Relaxed structures from a DFT study of these cases:
- an O vacancy with added H near the interface of amorphous Al2O3 on amorphous SiO2
- an O vacancy near the interface of amorphous Al2O3 on amorphous SiO2

They can include metastable forms and reference structures, such as a clean host or a free molecule. Learned potentials proposed many of the starting structures, and made any amorphous part.

A periodic cell (Al52HO147Si35, charge +3), relaxed in r2SCAN:
235
Lattice="11 0 0 0 11 0 0 0 24.3453" pbc="T T T"
Al 2.263 2.994 0.092
Si 7.064 7.25 0.132
O 1.936 10.679 0.091
O 0.868 2.005 0.222
O 4.016 8.997 0.292
Si 8.99 5.26 0.379
O 3.157 6.052 0.403
Al 6.134 4.63 0.577
Al 6.359 0.427 0.729
Al 0.288 0.353 0.846
Al 10.447 2.913 0.807
Al 9.893 8.029 0.97
O 8.021 8.294 0.995
O 7.81 4.332 1.195
O 6.123 6.406 1.208
O 9.701 1.409 1.254
O 1.821 8.186 1.48
O 9.568 6.211 1.588
O 2.751 3.296 1.735
O 4.986 0.378 1.761
Al 2.394 6.536 1.855
Al 4.394 9.775 1.92
O 5.534 3.992 2.11
O 7.587 10.825 2.066
O 10.878 3.613 2.358
O 10.486 8.635 2.503
Al 7.44 9.126 2.546
O 0.715 10.931 2.531
Al 8.542 1.247 2.556
O 5.697 8.617 2.577
O 1.235 5.562 2.754
Al 5.418 6.824 2.819
Al 1.294 9.244 2.837
Al 4.085 3.497 2.863
Al 10.34 5.31 2.918
Al 7.244 4.214 2.994
Al 1.485 3.707 3.078
O 3.128 9.822 3.145
O 3.664 6.63 3.173
O 7.23 2.302 3.292
O 8.827 4.529 3.666
O 6.325 5.687 3.861
O 8.232 8.448 3.921
Al 0.368 0.877 3.983
O 9.622 1.313 3.959
O 1.623 2.113 3.982
O 4.466 2.285 4.056
O 2.916 4.203 4.136
Al 10.174 8.093 4.22
Al 5.989 1.534 4.309
O 10.26 6.359 4.317
O 1.02 8.544 4.431
Al 3.838 10.274 4.707
O 5.551 10.837 4.684
Al 2.998 5.904 4.778
Al 3.016 2.32 5.135
Al 9.177 5.274 5.327
Al 9.438 2.39 5.393
O 10.868 3.381 5.419
O 0.286 10.92 5.484
O 2.961 0.523 5.623
O 3.507 8.803 5.647
Al 6.203 5.999 5.706
Al 7.895 8.251 5.71
O 4.393 5.729 5.755
O 7.969 6.435 5.884
O 9.8 8.579 5.936
O 8.363 3.666 5.964
Al 1.787 8.313 5.983
O 6.515 1.715 6.09
O 6.061 7.786 6.124
O 7.918 10.059 6.105
O 1.95 6.576 6.162
Al 6.464 10.94 6.29
Al 9.678 10.405 6.402
Al 1.589 0.093 6.675
O 9.433 1.234 6.704
O 3.466 3.034 6.676
O 10.225 5.513 6.785
O 6.081 4.576 6.904
Al 7.098 3.172 7.027
Al 4.661 8.495 6.952
Al 10.957 3.96 7.051
Al 4.328 4.607 7.237
O 5.479 10.028 7.306
O 1.632 9.453 7.407
O 1.253 1.468 7.691
O 1.536 4.239 7.665
Al 1.864 5.921 8.049
Al 9.801 6.691 7.985
O 10.071 10.475 8.161
Al 10.485 1.296 8.328
Al 2.491 2.827 8.272
O 3.644 5.951 8.272
O 10.084 3.095 8.355
O 8.727 8.045 8.52
O 3.938 8.75 8.581
O 0.43 6.86 8.661
O 7.284 3.167 8.829
O 8.585 5.596 8.837
O 4.241 3.641 8.929
Al 2.359 9.317 9.125
Al 5.632 9.63 9.066
Al 8.9 9.678 9.226
O 7.285 10.405 9.274
Al 8.906 3.92 9.387
Al 7.625 6.967 9.444
O 5.037 0.22 9.692
O 6.161 7.952 9.659
Al 5.812 3.633 9.797
O 1.942 2.696 9.943
O 1.912 5.38 9.95
O 2.378 10.848 9.986
Al 3.802 5.358 10.088
O 10.833 1.058 10.157
O 5.677 5.309 10.305
O 1.895 8.111 10.441
Al 6.668 0.694 10.496
Al 0.719 6.692 10.535
O 8.299 1.323 10.826
O 9.451 9.931 10.836
Al 1.55 1.239 10.856
O 9.769 4.143 10.888
O 5.902 2.453 11.106
O 10.234 7.337 11.121
Al 4.021 10.905 11.096
Si 9.629 0.478 11.177
Al 1.589 3.985 11.205
O 4.018 6.794 11.212
O 7.726 6.779 11.177
Al 5.854 7.006 11.306
O 3.339 4.129 11.669
Si 3.025 8.003 11.684
O 3.876 9.306 11.677
O 5.83 10.978 11.923
O 2.988 0.919 12.123
O 0.943 2.523 12.211
O 7.583 4.01 12.22
O 1 5.487 12.157
Si 9.028 7.13 12.152
Si 9.155 4.323 12.39
Si 6.414 3.008 12.611
O 10.196 0.723 12.67
O 5.996 7.801 12.856
O 9.285 5.789 13.013
O 2.21 7.611 13.01
O 8.573 8.282 13.172
Si 10.796 2.08 13.338
O 5.299 3.933 13.332
Si 3.688 4.008 13.276
O 9.77 3.295 13.444
Si 6.108 0.276 13.497
O 6.846 1.738 13.51
Si 1.663 6.156 13.517
Si 3.224 1.075 13.764
Si 7.086 8.453 13.849
O 3.135 2.67 14.013
O 2.934 5.249 13.989
O 6.925 10.066 14.123
O 4.656 0.475 14.169
O 2.15 0.207 14.573
O 0.587 6.367 14.666
O 0.178 1.748 14.859
O 7.037 7.771 15.305
Si 1.011 0.613 15.662
O 0.162 10.34 16.13
Si 10.979 6.452 16.161
O 9.781 5.375 16.363
O 10.378 7.927 16.464
Si 6.87 7.824 16.905
O 1.687 1.233 16.97
O 1.19 6.146 17.179
O 5.41 7.267 17.31
Si 10.687 9.291 17.273
O 7.084 9.384 17.408
O 7.807 6.674 17.547
O 8.167 1.13 17.672
Si 8.826 5.441 17.681
O 1.723 3.655 17.808
O 8.173 3.945 17.911
O 3.242 8.343 18.013
O 9.457 9.905 18.11
Si 7.982 10.538 18.161
Si 1.828 2.129 18.282
Si 1.905 5.194 18.257
O 3.446 5.693 18.337
Si 4.244 7.116 18.378
O 0.746 8.967 18.442
Si 8.012 2.485 18.614
O 9.773 5.935 18.902
O 3.28 1.912 18.97
Si 2.203 8.957 19.074
O 6.548 2.253 19.312
O 0.762 1.594 19.435
O 2.582 10.449 19.5
O 1.167 5.26 19.709
O 7.337 10.747 19.661
O 9.082 2.455 19.873
O 4.761 7.308 19.938
Si 3.349 0.731 20.068
Si 6.358 0.921 20.23
Si 10.693 5.721 20.194
O 4.862 0.348 20.324
O 2.338 8.032 20.41
Si 0.849 1.346 21.05
O 9.829 4.723 21.116
Si 3.718 7.614 21.14
Si 9.595 3.164 21.241
O 10.936 6.952 21.173
O 2.458 1.213 21.393
O 0.035 2.567 21.715
O 6.601 1.32 21.767
O 0.206 0.073 21.859
O 3.565 6.354 22.148
O 4.207 8.924 22.054
O 9.779 8.966 22.107
O 8.519 2.946 22.442
Si 10.918 7.838 22.478
Si 10.006 10.407 22.74
O 8.742 0.368 22.844
Si 7.713 1.617 22.857
O 1.391 8.392 22.877
O 2.668 4.014 23.187
Si 3.643 5.31 23.371
O 6.122 7.851 23.371
Si 5.121 9.119 23.355
H 2.006 0.05 23.539
O 5.132 4.698 23.576
O 6 10.371 23.745
O 7.946 6.086 23.785
O 10.387 7.204 23.878
O 10.071 4.257 24.17
Al 2.241 8.897 24.241
O 7.06 1.828 24.339
O 10.399 10.066 24.341

A periodic cell (Al52HO147Si35, charge +1), relaxed in r2SCAN:
235
Lattice="11 0 0 0 11 0 0 0 24.3453" pbc="T T T"
Al 2.844 2.592 0.054
Si 7.106 7.138 0.135
H 2.853 0.298 0.253
O 1.112 1.974 0.279
Si 8.934 5.047 0.39
O 3.15 6.146 0.365
O 4.12 8.9 0.357
O 2.168 10.571 0.485
Al 6.028 4.55 0.598
Al 6.454 0.363 0.663
Al 0.501 0.391 0.845
Al 10.726 2.896 0.76
O 8.067 8.163 1.029
Al 9.886 7.736 1.082
O 9.856 1.446 1.245
O 7.725 4.212 1.183
O 6.157 6.335 1.224
O 9.569 6.008 1.587
O 1.86 8.108 1.566
O 2.697 3.521 1.749
Al 2.413 6.437 1.877
O 5.231 0.216 1.95
Al 4.433 9.626 1.988
O 7.709 10.745 2.013
O 5.514 4.021 2.199
O 10.928 3.628 2.358
Al 8.636 1.228 2.454
O 10.475 8.527 2.503
Al 7.516 9.061 2.534
O 5.771 8.531 2.625
O 0.643 10.883 2.601
Al 4.038 3.436 2.812
Al 5.47 6.728 2.843
Al 1.273 9.224 2.832
Al 7.208 4.078 3.009
Al 10.332 5.201 2.981
O 1.278 5.588 2.981
O 7.169 2.148 3.1
Al 1.524 3.696 3.087
O 3.718 6.558 3.171
O 3.163 9.808 3.185
Al 5.745 1.101 3.428
O 8.796 4.383 3.692
O 4.422 2.124 3.91
O 6.377 5.648 3.935
Al 0.314 0.9 3.993
O 9.566 1.322 3.963
O 1.601 2.102 4.013
O 8.283 8.45 3.961
O 2.979 4.113 4.217
O 10.126 6.322 4.297
Al 10.154 8.052 4.254
O 0.956 8.567 4.455
Al 2.977 5.849 4.729
O 5.54 10.823 4.656
Al 3.82 10.287 4.756
Al 3.062 2.328 5.115
Al 9.096 5.223 5.336
Al 9.331 2.391 5.394
O 10.792 3.343 5.427
O 0.224 10.911 5.493
O 3.488 8.797 5.647
O 2.941 0.532 5.653
Al 7.837 8.268 5.719
O 4.341 5.763 5.801
Al 6.174 5.981 5.751
O 8.28 3.677 6.018
O 7.967 6.447 5.984
Al 1.78 8.337 5.967
O 1.909 6.587 6.097
O 6.043 7.783 6.067
O 9.772 8.438 6.073
O 7.914 10.081 6.052
Al 6.46 0.056 6.251
Al 9.642 10.436 6.422
O 6.457 1.718 6.545
Al 1.534 0.148 6.659
O 9.416 1.249 6.72
O 3.405 3.057 6.693
O 10.233 5.502 6.718
Al 4.674 8.509 6.912
Al 10.897 3.94 7.046
O 6.033 4.644 7.008
Al 7.036 3.204 7.144
O 5.529 10.008 7.242
Al 4.271 4.62 7.276
O 1.62 9.502 7.369
Al 9.722 6.89 7.648
O 1.202 1.496 7.71
O 1.455 4.267 7.707
Al 1.761 5.974 7.863
O 10.061 10.496 8.166
Al 10.431 1.329 8.341
Al 2.439 2.861 8.293
O 3.477 5.928 8.324
O 10.03 3.121 8.373
O 0.377 6.994 8.456
O 8.685 8.141 8.48
O 3.942 8.774 8.534
O 8.642 5.712 8.758
O 7.278 3.322 8.942
O 4.177 3.652 8.959
Al 2.374 9.405 9.037
Al 5.64 9.646 9.001
Al 8.864 9.735 9.209
O 7.257 10.44 9.273
Al 8.903 4.056 9.372
Al 7.677 7.03 9.421
O 6.162 7.96 9.619
O 4.99 0.163 9.699
Al 5.753 3.683 9.836
O 1.849 2.757 9.961
O 2.365 10.898 9.955
Al 3.645 5.379 10.145
O 10.773 1.048 10.171
O 1.693 5.487 10.15
Al 0.612 6.909 10.248
O 1.83 8.236 10.306
O 5.549 5.33 10.376
Al 6.607 0.691 10.496
Al 1.514 1.262 10.838
O 9.431 9.895 10.822
O 8.237 1.273 10.879
O 9.756 4.18 10.891
O 5.845 2.438 11.096
O 7.71 6.771 11.146
O 3.944 6.906 11.125
Al 3.976 10.876 11.111
Si 9.579 0.442 11.196
Al 5.798 7.006 11.241
O 10.237 7.283 11.165
Al 1.441 3.986 11.288
Si 2.872 8.021 11.625
O 3.26 4.191 11.669
O 3.638 9.361 11.853
O 5.763 10.951 11.924
O 3.019 1.012 12.068
O 0.87 2.385 12.213
O 7.553 4.001 12.181
Si 8.99 7.102 12.157
Si 9.133 4.311 12.39
Si 6.388 3 12.586
O 0.846 5.002 12.599
O 10.102 0.641 12.709
O 1.929 7.421 12.763
O 5.958 7.801 12.802
O 9.203 5.774 13.047
O 8.527 8.278 13.151
Si 10.713 2.014 13.337
O 5.27 3.922 13.304
Si 3.661 4.073 13.268
O 9.669 3.216 13.418
Si 6.05 0.282 13.49
O 6.817 1.728 13.488
Si 1.593 6.027 13.568
Si 3.188 1.15 13.707
Si 7.032 8.447 13.816
O 3.069 2.739 13.992
O 3.034 5.363 14.021
O 6.849 10.056 14.114
O 4.609 0.547 14.166
O 2.09 0.257 14.462
O 0.648 6.461 14.772
O 0.079 1.727 14.873
O 6.99 7.768 15.279
Si 1.016 0.643 15.62
Si 0.007 6.525 16.237
O 0.246 10.349 16.154
O 9.843 5.411 16.443
O 10.35 7.982 16.512
O 1.766 1.323 16.85
Si 6.892 7.863 16.886
O 1.213 6.277 17.273
Si 10.714 9.341 17.304
O 7.141 9.432 17.343
O 5.444 7.327 17.351
O 7.842 6.729 17.535
O 8.145 1.196 17.63
O 1.821 3.751 17.68
Si 8.865 5.507 17.742
O 8.19 4.018 17.956
O 3.26 8.378 18.022
O 9.492 10.011 18.101
Si 8.001 10.601 18.122
Si 1.914 2.225 18.161
Si 1.944 5.249 18.263
O 3.484 5.738 18.356
Si 4.269 7.166 18.41
O 0.754 8.99 18.476
Si 8.036 2.53 18.614
O 3.373 1.96 18.815
O 9.791 6.045 18.966
Si 2.227 9.014 19.08
O 0.826 1.76 19.299
O 6.594 2.299 19.351
O 2.605 10.53 19.393
O 7.358 10.774 19.616
O 1.174 5.212 19.695
O 9.148 2.45 19.816
Si 3.393 0.808 19.955
O 4.763 7.336 19.969
O 4.889 0.371 20.227
Si 6.385 0.934 20.224
Si 10.736 5.732 20.238
O 2.359 8.11 20.423
Si 0.914 1.424 20.908
O 9.821 4.719 21.083
O 2.516 1.349 21.23
Si 9.623 3.155 21.205
Si 3.7 7.597 21.177
O 0.069 6.876 21.289
O 0.258 0.058 21.478
O 0.058 2.562 21.666
O 6.611 1.24 21.78
O 3.499 6.298 22.106
O 4.253 8.868 22.098
O 9.944 8.969 22.088
O 8.493 2.94 22.346
Si 0.045 7.853 22.542
O 8.867 0.361 22.624
Si 10.204 10.476 22.574
Si 7.806 1.555 22.788
O 1.527 8.39 22.924
O 2.64 3.973 23.311
Si 3.564 5.27 23.378
O 6.201 7.777 23.366
Si 5.172 9.022 23.388
O 5.123 4.784 23.557
O 8.025 6.008 23.793
O 6.048 10.278 23.767
O 10.506 7.238 23.938
O 10.043 4.125 24.136
O 10.693 10.306 24.115
O 7.244 1.706 24.31
Al 2.311 8.862 24.341

A periodic cell (Al52HO147Si35, charge +2, net moment 1 μB), relaxed in r2SCAN:
235
Lattice="11 0 0 0 11 0 0 0 24.3453" pbc="T T T"
Al 2.608 2.732 0.042
H 2.741 0.272 0.06
Si 7.083 7.162 0.136
O 1.011 1.974 0.269
O 4.079 8.947 0.336
Si 8.919 5.08 0.391
O 3.171 6.15 0.405
O 2.118 10.605 0.431
Al 6.038 4.588 0.594
Al 6.515 0.331 0.685
Al 10.61 2.878 0.782
Al 0.419 0.376 0.86
O 8.049 8.181 1.023
Al 9.879 7.756 1.084
O 9.786 1.407 1.249
O 7.717 4.231 1.185
O 6.121 6.353 1.216
O 1.838 8.144 1.549
O 9.544 6.029 1.594
O 2.736 3.375 1.766
O 5.195 0.29 1.902
Al 2.382 6.479 1.884
Al 4.418 9.671 1.97
O 7.685 10.737 2.042
O 5.496 3.962 2.145
O 10.892 3.575 2.371
Al 8.618 1.216 2.517
O 10.467 8.54 2.514
O 5.738 8.555 2.598
Al 7.496 9.043 2.55
O 0.648 10.885 2.596
O 1.231 5.543 2.848
Al 5.43 6.753 2.843
Al 4.036 3.529 2.901
Al 1.266 9.22 2.856
Al 7.195 4.09 3.007
Al 10.318 5.192 2.974
O 7.161 2.147 3.114
Al 1.498 3.668 3.084
O 3.676 6.569 3.188
O 3.159 9.818 3.18
Al 5.718 1.12 3.434
O 8.779 4.401 3.687
O 4.421 2.168 3.931
O 6.327 5.624 3.888
O 8.25 8.404 3.95
Al 0.334 0.872 4.02
O 9.591 1.317 3.981
O 1.601 2.091 4.04
O 2.918 4.154 4.209
O 10.178 6.304 4.31
Al 10.155 8.041 4.262
O 0.991 8.516 4.452
O 5.523 10.812 4.627
Al 2.971 5.871 4.796
Al 3.821 10.233 4.775
Al 3.063 2.277 5.139
Al 9.36 2.406 5.401
O 10.78 3.431 5.398
Al 9.132 5.224 5.357
O 0.263 10.885 5.501
O 2.953 0.491 5.662
Al 6.195 5.971 5.736
Al 7.86 8.255 5.735
O 3.481 8.755 5.673
O 4.377 5.709 5.765
O 7.957 6.429 5.91
O 8.3 3.671 6.022
Al 1.76 8.296 6.006
O 9.778 8.537 5.993
O 6.04 7.762 6.111
O 7.894 10.082 6.054
Al 6.438 0.036 6.246
O 1.918 6.558 6.167
Al 9.642 10.415 6.411
O 6.461 1.705 6.5
Al 1.557 0.089 6.691
O 9.466 1.249 6.703
O 3.466 3.02 6.688
O 10.217 5.528 6.784
Al 10.935 3.971 7.04
O 6.071 4.633 7.001
Al 4.661 8.472 6.964
Al 7.046 3.179 7.123
O 5.499 10.001 7.247
Al 4.314 4.609 7.257
O 1.605 9.447 7.418
O 1.521 4.241 7.649
O 1.233 1.474 7.696
Al 9.784 6.764 7.919
Al 1.832 5.926 8.036
O 10.051 10.494 8.169
Al 10.459 1.321 8.32
Al 2.475 2.83 8.262
O 3.61 5.977 8.272
O 10.074 3.125 8.365
O 8.703 8.097 8.509
O 0.41 6.897 8.639
O 3.928 8.787 8.582
O 8.604 5.662 8.83
O 7.295 3.26 8.925
O 4.217 3.68 8.958
Al 5.628 9.672 9.018
Al 2.341 9.33 9.119
Al 8.881 9.713 9.235
O 7.268 10.426 9.293
Al 8.908 3.991 9.384
Al 7.623 7.011 9.431
O 6.141 7.974 9.633
O 5.016 0.24 9.674
Al 5.797 3.677 9.828
O 1.915 2.719 9.934
O 1.869 5.4 9.942
O 2.352 10.865 9.974
Al 3.768 5.382 10.084
O 10.803 1.084 10.161
O 5.637 5.344 10.342
O 1.862 8.139 10.44
Al 6.641 0.718 10.486
Al 0.685 6.721 10.508
Al 1.526 1.261 10.839
O 9.442 9.951 10.845
O 8.265 1.333 10.86
O 9.752 4.186 10.899
O 5.863 2.476 11.122
O 10.215 7.364 11.126
Al 3.999 10.923 11.073
Si 9.604 0.5 11.186
Al 1.555 4.008 11.195
O 3.979 6.835 11.2
O 7.704 6.812 11.165
Al 5.823 7.031 11.28
O 3.304 4.16 11.669
Si 2.987 8.034 11.687
O 3.821 9.347 11.71
O 5.8 10.998 11.913
O 2.982 0.969 12.085
Si 9 7.159 12.145
O 0.918 2.546 12.204
O 7.557 4.028 12.239
O 0.97 5.504 12.155
Si 9.127 4.354 12.395
Si 6.384 3.026 12.619
O 10.173 0.748 12.678
O 5.967 7.819 12.839
O 9.246 5.823 13.018
O 2.177 7.631 13.013
O 8.542 8.315 13.162
Si 10.772 2.111 13.332
Si 3.656 4.032 13.272
O 5.267 3.953 13.34
O 9.752 3.329 13.446
Si 6.07 0.293 13.487
O 6.809 1.754 13.521
Si 1.632 6.174 13.51
Si 3.195 1.101 13.725
Si 7.053 8.472 13.835
O 3.101 2.69 14.003
O 2.903 5.271 13.992
O 6.88 10.082 14.119
O 4.616 0.494 14.156
O 2.097 0.22 14.49
O 0.554 6.387 14.657
O 0.15 1.784 14.855
O 7.015 7.783 15.291
Si 1.011 0.646 15.623
O 0.181 10.38 16.133
Si 10.977 6.5 16.161
O 9.8 5.411 16.406
O 10.367 7.975 16.444
O 1.754 1.288 16.879
Si 6.878 7.863 16.892
O 1.209 6.231 17.162
O 5.425 7.315 17.329
Si 10.693 9.329 17.267
O 7.101 9.431 17.361
O 7.823 6.728 17.547
O 8.149 1.179 17.636
O 1.782 3.727 17.687
Si 8.844 5.501 17.723
O 8.183 4.006 17.947
O 3.249 8.376 18.013
O 9.465 9.961 18.089
Si 7.988 10.585 18.127
Si 1.887 2.206 18.18
Si 1.922 5.244 18.211
O 3.462 5.732 18.313
Si 4.251 7.155 18.386
O 0.745 8.979 18.433
Si 8.025 2.519 18.607
O 3.341 1.963 18.853
O 9.782 6.035 18.939
Si 2.206 9.008 19.062
O 0.798 1.733 19.32
O 6.574 2.289 19.333
O 2.577 10.521 19.401
O 7.349 10.77 19.625
O 1.17 5.26 19.655
O 9.124 2.442 19.825
Si 3.369 0.793 19.971
O 4.742 7.319 19.952
O 4.868 0.363 20.236
Si 6.365 0.93 20.211
Si 10.724 5.739 20.211
O 2.341 8.108 20.415
Si 0.881 1.396 20.924
O 9.833 4.711 21.069
Si 9.611 3.152 21.203
Si 3.692 7.613 21.157
O 2.485 1.309 21.262
O 0.035 6.884 21.271
O 0.212 0.044 21.519
O 0.038 2.546 21.682
O 6.587 1.255 21.768
O 3.519 6.337 22.134
O 4.239 8.894 22.077
O 9.882 8.955 22.107
O 8.484 2.943 22.354
Si 0.001 7.843 22.534
Si 10.146 10.457 22.599
O 8.819 0.358 22.686
Si 7.767 1.571 22.788
O 1.483 8.39 22.915
O 2.537 4.066 23.302
Si 3.549 5.308 23.392
O 6.165 7.788 23.369
Si 5.148 9.04 23.375
O 5.056 4.691 23.587
O 7.981 6.015 23.793
O 6.024 10.292 23.779
O 10.476 7.22 23.937
O 10.018 4.138 24.146
O 10.639 10.261 24.145
O 7.168 1.73 24.301
Al 2.274 8.875 24.319

A periodic cell (Al52HO147Si35, charge -2, net moment 1 μB), relaxed in r2SCAN:
235
Lattice="11 0 0 0 11 0 0 0 24.3453" pbc="T T T"
Al 2.336 8.476 0.037
O 2.842 6.381 0.217
O 1.029 1.933 0.252
Si 7.097 7.386 0.253
O 4.133 8.819 0.336
Si 8.83 5.142 0.466
O 2.233 10.313 0.552
Al 0.734 0.248 0.732
Al 10.548 2.817 0.746
Al 5.847 4.625 0.768
H 5.213 2.958 1.122
O 9.472 1.541 1.153
O 7.589 4.359 1.244
O 6.066 6.512 1.156
Al 9.826 7.755 1.268
O 8.077 8.296 1.252
Al 3.728 10.191 1.518
O 4.978 0.404 1.64
O 2.821 3.388 1.627
O 9.556 6.013 1.675
O 1.825 8.068 1.701
Al 2.418 6.449 1.943
O 10.985 3.527 2.311
Al 8.481 1.309 2.522
O 5.424 4.644 2.536
O 0.581 10.932 2.514
Al 4.264 3.341 2.62
O 10.51 8.572 2.611
O 7.436 10.875 2.688
Al 7.387 9.107 2.828
O 1.295 5.461 2.866
Al 5.535 6.643 2.931
Al 1.246 9.262 2.904
Al 1.638 3.609 2.954
Al 10.422 5.133 2.988
O 5.848 8.366 3.007
O 7.088 2.351 3.082
Al 7.242 4.199 3.128
O 3.051 9.948 3.131
Al 5.888 0.916 3.154
O 3.72 6.535 3.163
O 4.533 2.026 3.743
O 8.914 4.326 3.727
Al 0.292 0.972 3.915
O 9.557 1.414 3.944
O 1.673 2.06 3.916
O 3.093 4.021 4.077
O 6.695 5.756 4.122
O 8.395 8.461 4.106
O 10.188 6.321 4.281
Al 10.214 8.065 4.35
O 0.996 8.616 4.555
Al 3.871 10.269 4.648
O 5.556 10.832 4.605
Al 3.13 5.716 4.657
Al 3.2 2.311 4.973
Al 9.137 5.27 5.327
O 0.223 0.002 5.438
Al 9.388 2.441 5.391
O 10.913 3.263 5.47
O 3.023 0.552 5.576
O 3.57 8.798 5.594
O 4.484 5.677 5.747
O 1.964 6.406 5.813
Al 7.901 8.315 5.824
Al 6.296 6.009 5.872
O 8.331 3.72 6.041
Al 1.898 8.242 6.034
O 7.941 10.124 6.116
Al 6.451 0.093 6.174
O 8.127 6.511 6.186
O 9.837 8.469 6.168
O 6.132 7.765 6.278
Al 9.686 10.48 6.411
Al 1.594 0.226 6.547
O 6.478 1.735 6.589
O 3.455 3.066 6.619
O 9.431 1.292 6.731
O 10.307 5.477 6.683
Al 4.692 8.56 6.911
Al 0.012 3.953 7.044
O 6.118 4.667 7.126
Al 7.101 3.2 7.162
Al 4.334 4.595 7.238
O 5.551 10.066 7.233
O 1.692 9.655 7.326
Al 1.847 6.124 7.646
Al 9.697 6.861 7.58
O 1.25 1.537 7.678
O 1.543 4.35 7.732
Al 2.482 2.895 8.238
O 10.089 10.531 8.166
Al 10.481 1.351 8.298
O 3.541 5.895 8.291
O 10.117 3.146 8.384
O 0.324 6.873 8.476
O 8.721 8.132 8.511
O 4.025 8.812 8.58
O 8.651 5.688 8.767
O 4.224 3.616 8.948
O 7.344 3.27 8.978
Al 2.385 9.358 8.951
Al 5.685 9.661 8.979
Al 8.909 9.732 9.186
O 7.301 10.431 9.303
Al 8.956 4.051 9.355
Al 7.718 7.021 9.425
O 5.034 0.169 9.717
O 6.216 7.96 9.664
Al 5.795 3.653 9.824
O 1.913 2.741 9.941
O 2.39 10.832 9.967
Al 3.675 5.372 10.084
O 10.804 1.051 10.162
Al 0.646 6.841 10.202
O 1.774 5.462 10.276
O 1.852 8.198 10.29
O 5.589 5.295 10.388
Al 6.645 0.665 10.511
Al 1.557 1.234 10.775
O 9.49 9.871 10.807
O 8.269 1.236 10.945
O 9.746 4.156 10.91
O 5.894 2.419 11.12
O 3.985 6.883 11.105
Al 3.974 10.807 11.07
Si 9.63 0.415 11.184
O 7.771 6.736 11.158
Al 5.83 6.979 11.218
O 10.331 7.234 11.227
Al 1.537 3.951 11.303
Si 2.888 7.977 11.598
O 3.336 4.114 11.712
O 3.64 9.321 11.889
O 5.808 10.883 11.93
O 3.088 0.987 12.046
O 0.933 2.336 12.193
Si 9.05 7.056 12.162
O 7.571 3.98 12.284
Si 9.156 4.276 12.409
Si 6.419 2.946 12.616
O 10.169 0.596 12.703
O 0.908 4.89 12.677
O 1.999 7.35 12.781
O 5.991 7.741 12.805
O 9.251 5.736 13.078
O 8.568 8.226 13.173
Si 10.773 1.981 13.302
Si 3.7 3.998 13.301
O 9.716 3.168 13.414
O 5.304 3.829 13.389
Si 6.077 0.213 13.486
O 6.844 1.659 13.511
Si 1.658 5.961 13.581
Si 3.227 1.082 13.676
Si 7.064 8.384 13.81
O 3.093 2.659 14.024
O 3.091 5.293 14.07
O 6.869 9.988 14.14
O 4.636 0.471 14.176
O 2.109 0.167 14.399
O 0.141 1.709 14.848
O 0.727 6.402 14.811
O 7.003 7.685 15.274
Si 1.068 0.603 15.563
Si 0.019 6.489 16.235
O 0.244 10.366 16.157
O 9.826 5.411 16.454
O 10.386 7.965 16.464
O 1.897 1.289 16.747
Si 6.852 7.779 16.872
O 5.411 7.166 17.299
Si 10.7 9.326 17.27
O 7.064 9.36 17.32
O 1.145 6.214 17.35
O 8.17 1.133 17.561
O 7.835 6.701 17.572
O 1.602 3.655 17.738
Si 8.865 5.479 17.766
O 8.202 3.975 17.907
O 3.157 8.12 17.882
O 9.427 9.921 18.044
Si 1.826 2.112 18.115
Si 7.949 10.545 18.063
Si 1.835 5.143 18.323
O 3.416 5.531 18.324
Si 4.206 6.965 18.331
Si 8.008 2.478 18.538
O 0.734 9.007 18.454
O 3.234 1.956 18.901
O 9.751 5.983 19.032
Si 2.245 8.904 18.951
O 0.697 1.446 19.097
O 6.493 2.253 19.105
O 2.824 10.387 19.064
O 7.26 10.756 19.525
O 9.029 2.389 19.811
O 1.1 5.165 19.771
Si 3.321 0.667 19.889
O 4.686 7.184 19.875
Si 6.326 0.968 20.108
O 4.833 0.42 20.265
O 2.341 8.092 20.346
Si 10.649 5.648 20.351
Si 0.72 1.234 20.733
O 2.274 0.911 21.117
O 9.674 4.609 21.114
Si 3.655 7.495 21.113
Si 9.628 3.02 21.204
O 10.708 0.125 21.294
O 0.193 2.612 21.371
O 10.977 6.737 21.46
O 6.696 1.475 21.551
O 3.359 6.178 21.976
O 4.309 8.64 22.039
O 9.886 8.883 22.103
O 8.797 2.533 22.483
Si 0.009 7.836 22.641
Si 9.931 10.422 22.562
Si 7.664 1.411 22.832
O 8.429 10.982 22.769
O 1.516 8.367 22.88
O 2.452 4.043 23.308
Si 5.06 9.202 23.346
O 5.207 10.76 23.329
Si 3.382 5.334 23.374
O 6.432 8.341 23.515
O 4.909 4.903 23.714
O 8.042 6.247 23.895
O 10.696 10.479 23.959
O 6.769 1.774 24.1
O 10.544 7.391 24.116
O 9.905 4.173 24.202
Al 5.06 1.258 24.288
Al 2.728 2.608 24.284
